DFT results

## titanium monosilicide [Fm-3m]
GGA-PBEsol results
volume: 16.0 Å³ per atom

## In5AsSb4 [R3m]
WC results
volume: 33.9 Å³ per atom